Simulation summary

SiMe3(OEt) adsorbed on dried amorphous SiO2, with strained, exposed Si and 1.4 free OH per nm² (adsorbed without dissociation, 0.69/nm²) was studied in HSE06-D3//r2SCAN+rVV10 (remark: the same calculation in r2SCAN+rVV10 missed its lab check; one small patch, and a learned potential made the glass; the surface is metastable, as it has a lower form), where its adsorption energy (negative if bound) equals -1.62 eV.